{"formula": "Pb₃S₂Se", "sg": "P6₃/mmc, #194", "xc": "vdW-DF3-opt1", "electron effective mass [m_e]": 0.27}
{"formula": "chalcopyrite MgSiP₂", "sg": "I4̄2d, #122", "case": "uniaxially strained by -4.5% along [110], zero transverse strain", "xc": "HSE06 hybrid DFT", "electron effective mass [m_e]": 0.33}
{"formula": "C₂H₈BrN", "sg": "C2/m, #12", "xc": "r2SCAN+D4", "electron effective mass [m_e]": 0.92}
{"formula": "S", "sg": "C2/c", "case": "+1.5% shear strain between [010] and [001]", "xc": "r2SCAN+D3(BJ)", "electron effective mass [m_e]": 0.46}
{"formula": "ordered In₀.₅Ga₀.₅P₀.₇₅As₀.₂₅", "sg": "Pm, #6", "xc": "r2SCAN meta-GGA", "electron effective mass [m_e]": 0.08}
{"formula": "ordered Hf₀.₇₅Ti₀.₂₅S₂", "sg": "R3̄m, #166", "xc": "DFT (PBEsol)", "electron effective mass [m_e]": 0.51}
{"formula": "C₁₈H₄F₄N₄Te₄", "sg": "P1̄, #2", "xc": "r2SCAN+D4", "electron effective mass [m_e]": 1.80}
{"formula": "C₁₈H₁₂N₄", "sg": "P1̄, #2", "case": "P = 2 GPa", "xc": "r2SCAN+D3(BJ)", "electron effective mass [m_e]": 0.74}
{"formula": "ordered In₀.₁₂₅Ga₀.₃₇₅Al₀.₅N", "sg": "P3m1, #156", "case": "+2.25% uniaxial deformation along [0001]", "xc": "HSE06 hybrid DFT", "electron effective mass [m_e]": 0.35}
{"formula": "Ag2VPO6", "sg": "C2/m", "case": "+2% biaxial strain in the (100) plane, other dimensions held", "xc": "r2SCAN meta-GGA", "remark": "doubtful", "electron effective mass [m_e]": 4.45}
{"formula": "Pb3CdS2Se2", "sg": "R3m", "case": "-2.25% biaxial strain in the (11-20) plane, other dimensions held", "xc": "TASK", "electron effective mass [m_e]": 0.27}
{"formula": "C₃H₅NO₂", "sg": "P1̄, #2", "xc": "r2SCAN+D3(BJ)", "remark": "doubtful", "electron effective mass [m_e]": 2.42}
{"formula": "Ga₃Fe", "sg": "P4₂/mnm, #136", "xc": "DFT-LDA", "electron effective mass [m_e]": 0.95}
{"formula": "CaC4O4", "sg": "I41/amd", "case": "-0.8% uniaxial strain along [100]", "xc": "r2SCAN meta-GGA", "electron effective mass [m_e]": 2.05}
{"formula": "AgS₂TaO₇", "sg": "Cmcm, #63", "case": "(100) biaxial strain, ε = +0.8%", "xc": "r2SCAN+D3(BJ)", "remark": "doubtful", "electron effective mass [m_e]": 2.15}
{"formula": "Ga4AlAs5", "sg": "I-4", "case": "+1.5% biaxial strain in the (001) plane, other dimensions held", "xc": "r2SCAN meta-GGA", "electron effective mass [m_e]": 0.06}
{"formula": "V₂Ag₂MgBaO₈", "sg": "P3̄, #147", "xc": "DFT (PBEsol)", "remark": "doubtful", "electron effective mass [m_e]": 0.91}
{"formula": "wurtz-stannite Cu₂MgSiSe₄", "xc": "r2SCAN meta-GGA", "electron effective mass [m_e]": 0.17}
{"formula": "vacancy-ordered double perovskite Cs₂TeBr₆", "sg": "Fm3̄m, #225", "case": "+1.5% uniaxial deformation along [001]", "xc": "r2SCAN meta-GGA", "electron effective mass [m_e]": 0.46}
{"formula": "ordered Tl₂CTe₂.₅Se₀.₅", "sg": "C2, #5", "xc": "vdW-DF", "electron effective mass [m_e]": 0.69}
{"formula": "WSSe", "sg": "P6̄m2, #187", "case": "(0001) biaxial strain, ε = -1%", "xc": "GLLB-SC", "electron effective mass [m_e]": 0.42}
{"formula": "PbH₃BrClF", "sg": "Pnma, #62", "case": "using the SnH₃BrClF cell parameters", "xc": "rVV10", "electron effective mass [m_e]": 1.45}
{"formula": "CsPdO6Cl", "sg": "P312", "xc": "DFT (PBEsol)", "electron effective mass [m_e]": 1.84}
{"formula": "C₆H₁₁NSe₅", "sg": "P1, #1", "xc": "r2SCAN+D3(BJ)-ATM", "remark": "doubtful", "electron effective mass [m_e]": 2.41}
{"formula": "Al4CO4", "sg": "Cmc21", "xc": "DFT (PBEsol)", "electron effective mass [m_e]": 0.38}
{"formula": "Na₃Ba₃As₂Bi", "sg": "P6̄2m, #189", "case": "P = 1.5 GPa", "xc": "HSE06 hybrid DFT", "electron effective mass [m_e]": 0.21}
{"formula": "GeIn₂S₄", "sg": "C2/m, #12", "xc": "mTASK", "remark": "doubtful", "electron effective mass [m_e]": 0.26}
{"formula": "V₂CaO₆", "sg": "C2/m, #12", "case": "-0.5% uniaxial deformation along [010]", "xc": "r2SCAN meta-GGA", "remark": "doubtful", "electron effective mass [m_e]": 6.10}
{"formula": "ordered Ba₁.₅Sr₀.₅GeO₃", "sg": "P3̄m1, #164", "case": "(101̄0) biaxial strain, ε = -1%", "xc": "r2SCAN meta-GGA", "remark": "doubtful", "electron effective mass [m_e]": 0.76}
{"formula": "β-O", "sg": "R-3m", "case": "+2% biaxial strain in the (0001) plane", "xc": "HSEsol", "electron effective mass [m_e]": 2.73}
{"formula": "C₁₂H₃₂N₂S₉", "sg": "C2, #5", "xc": "r2SCAN+D3(BJ)", "remark": "doubtful", "electron effective mass [m_e]": 5.36}
{"formula": "Ga₂Al₂BaO₇", "sg": "P6₃/m, #176", "case": "P = 4.5 GPa", "xc": "r2SCAN+rVV10", "electron effective mass [m_e]": 0.40}